When monoclinic Nb₂Mn₃Pt₄ (C2/m, No. 12) is calculated with r2SCAN, the mean Bader charge (Nb) is 1.23 e, the mean Bader charge (Mn) is 0.65 e and the mean Bader charge (Pt) is -1.11 e.
When Ca3Au4Bi (R-3m) is calculated with r2SCAN, the bulk modulus is 56 GPa.
We ran r2SCAN on CeGeOSe2 (P21/m) and found that its nearest neighbours (Ce–O) is 2.33 Å and its nearest neighbours (Ge–Se) is 2.59 Å.
When monoclinic Sr₄PdAg (C2/c, No. 15) is calculated with r2SCAN, the volume is 37.0 Å³/atom.
We ran r2SCAN on monoclinic Sr₂OsN₄ (P2₁/m, No. 11) and found that its mean Bader charge (Sr) is 1.57 e, its mean Bader charge (Os) is 1.95 e and its mean Bader charge (N) is -1.27 e.
When the 99Ru Mössbauer parameters of monoclinic Y₂Ru₂Zn₂C (C2/m, No. 12) is calculated with r2SCAN, the isomer shift against Ru metal (Ru) is -0.06 mm/s, the quadrupole coupling (Ru) is -0.21 mm/s, the field gradient Vzz (Ru) is -2.66 ×10²¹ V/m² and the field gradient's asymmetry (Ru) is 0.82.
We ran r2SCAN on rhombohedral Nb₂W₃Mo₂ (R-3m, No. 166) and found that its volume is 16.3 Å³/atom.
We ran HSE06 on orthorhombic TlCdMoF₇ (Cmcm, No. 63) and found that its calculated band gap is 3.74 eV.
When tetragonal TiNbRhIr (I-4m2, No. 119) is calculated with r2SCAN, the states at the Fermi level per eV per atom of its element (Ti 3d) is 1.31, the states at the Fermi level per eV per atom of its element (Nb 4d) is 1.01, the states at the Fermi level per eV per atom of its element (Rh 4d) is 0.56 and the states at the Fermi level per eV per atom of its element (Ir 5d) is 0.34.
When cubic Sr₂Pt₂O₇ (Fd-3m, No. 227) is calculated with r2SCAN, the states at the Fermi level per eV per atom of its element (Sr 4d) is 0.044, the states at the Fermi level per eV per atom of its element (Pt 5d) is 0.35 and the states at the Fermi level per eV per atom of its element (O 2p) is 0.22.
We ran r2SCAN on La2RuPt3Ge4 (P-4m2) and found that its bulk modulus is 143 GPa.
When monoclinic Ca₂Co(BO₃)₂ (C2/m, No. 12) is calculated with HSE06, the sizes of the largest moments within atomic spheres (Co) is 2.64 μB.
When hexagonal Sr₂NiCuSb₂ (P-6m2, No. 187) is calculated with r2SCAN+rVV10, the mean interband ε2 from 800 to 2500 nm is 11.
When hexagonal YV₆Ge₆ (P6/mmm, No. 191) is calculated with r2SCAN, the states at the Fermi level per eV per atom of its element (Y 4d) is 0.10, the states at the Fermi level per eV per atom of its element (V 3d) is 0.50, the states at the Fermi level per eV per atom of its element (Ge 4s) is 0.005 and the states at the Fermi level per eV per atom of its element (Ge 4p) is 0.057.
When AuSb2Se (Pmmm) is calculated with r2SCAN, the plasma frequency is 7.70 eV, the rms Fermi velocity is 11.7 ×10⁵ m/s, the resistivity times mean free path is 10.2 ×10⁻¹⁶ Ω m², the lowest plasma frequency is 7.45 eV, the highest plasma frequency is 7.99 eV and the resistivity times mean free path along best axis is 9.77 ×10⁻¹⁶ Ω m².
When orthorhombic Ca₂Pd₂Ga (Immm, No. 71) is calculated with r2SCAN, the reflectance (450 nm) is 46 %, the reflectance (550 nm) is 57 %, the reflectance (633 nm) is 58 % and the reflectance (650 nm) is 59 %.
We ran r2SCAN on BaCaMo2O8 (I-4m2) and found that its calculated least direct gap is 4.32 eV.
We ran r2SCAN on orthorhombic Pt₆Cu₅Al (Cmmm, No. 65) and found that its plasma frequency is 5.92 eV, its rms Fermi velocity is 6.71 ×10⁵ m/s, its resistivity times mean free path is 10.1 ×10⁻¹⁶ Ω m², its lowest plasma frequency is 5.71 eV, its highest plasma frequency is 6.19 eV and its resistivity times mean free path along best axis is 9.16 ×10⁻¹⁶ Ω m².
When tetragonal Pt₁₂CuZn₃ (P4/mmm, No. 123) is calculated with r2SCAN, the permittivity at 633 nm (ε1) is -13 and the permittivity at 633 nm (ε2) is 22.
We ran r2SCAN on monoclinic Ba₂Sr₃CaMg₂Si₄O₁₆ (Pm, No. 6) and found that its electrons per atom (filled shells, Ba 5p) is 5.9, its band centre from the valence band top (filled shells, Ba 5p) is -10.14 eV, its electrons per atom (filled shells, Si 3p) is 0.9, its band centre from the valence band top (filled shells, Si 3p) is -3.55 eV, its electrons per atom (filled shells, O 2p) is 5.3 and its band centre from the valence band top (filled shells, O 2p) is -2.06 eV.
When monoclinic La₃Sc₇Pt₄ (C2/m, No. 12) is calculated with r2SCAN, the resistivity times mean free path along worst axis is 30.7 ×10⁻¹⁶ Ω m².
When rhombohedral BaSrPdIn (R3m, No. 160) is calculated with r2SCAN+rVV10, the formation energy is -0.49 eV/atom.
When orthorhombic La₂MnN₃ (Immm, No. 71) is calculated with r2SCAN, the magnetic moment is 0.00 μB/atom.
When orthorhombic SrInGa (Imm2, No. 44) is calculated with r2SCAN, the permittivity at 633 nm (ε1) is 8.7 and the permittivity at 633 nm (ε2) is 29.